TiVRhGa (F-43m, no. 216), (110)-oriented surface, 8.6 Å thin film by PBEsol -> net spin moment 0.64 μB per atom
Hf4C2AsS (P-6m2), (11-20) surface, 6.7 Å film by optB88-vdW -> work function Φ 3.98 eV
Sn2S3Te, neutral vacancy on the Sn sublattice (next to 5 S and 1 Te) in a sheet, supercell size: 36 atoms by LDA -> calculated widest gap in the density of states around E_F 0.480 eV, calculated ε(lowest unoccupied) − ε(highest occupied) 0.209 eV
OsTlO3 (R-3), (11-20) surface, 10.7 Å film by PBEsol -> surface energy 0.61 J/m2
Sc2GaAlN4 (I-4), neutral Al vacancy, 32-atom cell by PBEsol -> M_tot per cell 1 μ_B, maximum spin magnetic moment on a single atom 0.166 μ_B
Nb2MoRu (Fm-3m), Fe substituting for Mo, 1 in 8 by PBEsol -> density of states within about 0.4 eV of the Fermi energy 0.585 states/eV per atom, degree of spin polarisation around E_F 4.70 %, M_tot per cell 1.571 μ_B, maximum spin magnetic moment on a single atom 1.789 μ_B
GaAlAsSb (Pmm2) by PBEsol -> calculated energy gap 0.44 eV
NiGaSn (F-43m, no. 216), neutral O interstitial defect, supercell size: 24 atoms, reference: pure elements by r2SCAN+rVV10 -> energy of formation 1.35 eV